{"formula": "cubic Ca1 Mg1 S2", "sg": "Fd-3m", "xc": "DFT-PBE", "remark": "doubtful: it includes the strain energy of another functional's geometry", "formation energy [eV atom⁻¹]": -1.77}
{"formula": "trigonal As1 Br1 Cr1 Li1", "sg": "P3m1", "xc": "DFT-PBE", "formation energy [eV atom⁻¹]": -0.59}
{"formula": "trigonal Ge2 S5 Sb1 Sc1", "sg": "P3m1", "xc": "rVV10", "formation energy [eV atom⁻¹]": -0.82}
{"formula": "Y3Sc2Al2N7", "sg": "R3m", "xc": "DFT (LDA)", "remark": "doubtful: it includes the strain energy of another functional's geometry", "formation energy [eV atom⁻¹]": -1.86}
{"formula": "rhombohedral La2 Mg17", "sg": "R-3m", "xc": "rev-vdW-DF2", "remark": "doubtful: it includes the strain energy of another functional's geometry", "formation energy [eV atom⁻¹]": -0.08}
{"formula": "rhombohedral Be3 S2 Te2 Zn1", "sg": "R3m", "xc": "DFT-PBE", "formation energy [eV atom⁻¹]": -0.58}
{"formula": "tetragonal Al10 Cu1 Pt4", "sg": "I4/mmm", "xc": "SevenNet-l3i5 (machine-learned potential)", "formation energy [eV atom⁻¹]": -0.78}
{"formula": "tetragonal Ba1 Fe2 O6 Zr1", "sg": "P4/mmm", "xc": "revPBE", "remark": "doubtful: it includes the strain energy of another functional's geometry", "formation energy [eV atom⁻¹]": -1.68}
{"formula": "Nb3CrC2N2", "sg": "Cm", "xc": "DFT-PBEsol", "formation energy [eV atom⁻¹]": -0.64}
{"formula": "monoclinic Co1 Ge4 Ir1 Ni2", "sg": "Pm", "xc": "DFT-PBEsol", "formation energy [eV atom⁻¹]": -0.36}
{"formula": "rhombohedral Cr3 Re1 Si4", "sg": "R3", "xc": "DFT-PBEsol", "formation energy [eV atom⁻¹]": -0.37}
{"formula": "TiNbO4", "sg": "I-4m2", "xc": "DFT (LDA)", "remark": "doubtful: it includes the strain energy of another functional's geometry", "formation energy [eV atom⁻¹]": -3.13}
{"formula": "FeCu3", "sg": "P4/mmm", "xc": "DFT-PBE", "formation energy [eV atom⁻¹]": 0.08}
{"formula": "ZrReS4", "sg": "P-6m2", "xc": "SCAN", "remark": "doubtful: it includes the strain energy of another functional's geometry", "formation energy [eV atom⁻¹]": -0.92}
{"formula": "C15 ZrV₂", "sg": "Fd-3m", "xc": "MACE-MPA-0 (machine-learned potential)", "formation energy [eV atom⁻¹]": 0.05}
{"formula": "orthorhombic Ge1 Ni1 Pt2", "sg": "Pmn2₁", "xc": "WC", "remark": "doubtful: it includes the strain energy of another functional's geometry", "formation energy [eV atom⁻¹]": -0.18}
{"formula": "orthorhombic Mo1 Pt2 Si3", "sg": "Pmc2₁", "xc": "LAK", "remark": "doubtful: it includes the strain energy of another functional's geometry", "formation energy [eV atom⁻¹]": -0.57}
{"formula": "rhombohedral C1 P2 Ta3", "sg": "R32", "xc": "DFT-PBE", "formation energy [eV atom⁻¹]": -0.54}
{"formula": "tetragonal La1 Na1 O4 Ti1", "sg": "I4mm", "xc": "SevenNet-l3i5 (machine-learned potential)", "formation energy [eV atom⁻¹]": -2.96}
{"formula": "trigonal As2 Ga3 P1", "sg": "P3m1", "xc": "DFT (LDA)", "remark": "doubtful: it includes the strain energy of another functional's geometry", "formation energy [eV atom⁻¹]": -0.35}
{"formula": "trigonal Al2 As1 P1", "sg": "P3m1", "xc": "r2SCAN+D3(BJ)", "remark": "doubtful: it includes the strain energy of another functional's geometry", "formation energy [eV atom⁻¹]": -0.65}
{"formula": "InGaAlN3", "sg": "P63mc", "xc": "DFT-r2SCAN", "formation energy [eV atom⁻¹]": -0.69}
{"formula": "rhombohedral Ga1 N4 Sc3", "sg": "R-3m", "xc": "DFT-PBE", "remark": "doubtful: it includes the strain energy of another functional's geometry", "formation energy [eV atom⁻¹]": -1.65}
{"formula": "CaBaTi2O6", "sg": "P4/mmm", "xc": "DFT-PBE", "formation energy [eV atom⁻¹]": -3.08}
{"formula": "tetragonal Ge1 Mo1 Si3 W1", "sg": "P4mm", "xc": "SevenNet-l3i5 (machine-learned potential)", "formation energy [eV atom⁻¹]": -0.32}
{"formula": "Co3N", "sg": "P6322", "xc": "RPBE", "remark": "doubtful: it includes the strain energy of another functional's geometry", "formation energy [eV atom⁻¹]": 0.16}
{"formula": "TiNiGeSi", "sg": "Pmn21", "xc": "LAK", "remark": "doubtful: it includes the strain energy of another functional's geometry", "formation energy [eV atom⁻¹]": -0.26}
{"formula": "orthorhombic N2 Nb3 O3", "sg": "Cmc2₁", "xc": "SCAN", "remark": "doubtful: it includes the strain energy of another functional's geometry", "formation energy [eV atom⁻¹]": -2.00}
{"formula": "triclinic Al1 In1 N10 Sc8", "sg": "P-1", "xc": "DFT-PBE", "formation energy [eV atom⁻¹]": -1.57}
{"formula": "monoclinic B8 Cr1 Mo1", "sg": "C2/m", "xc": "DFT-PBEsol", "formation energy [eV atom⁻¹]": -0.26}
{"formula": "ZrTiCu2", "sg": "Pmma", "xc": "DFT-PBE", "formation energy [eV atom⁻¹]": -0.06}
{"formula": "rhombohedral C4 Ge1 Si3", "sg": "R3m", "xc": "PET-MAD-S 1.6 (machine-learned potential)", "formation energy [eV atom⁻¹]": 0.61}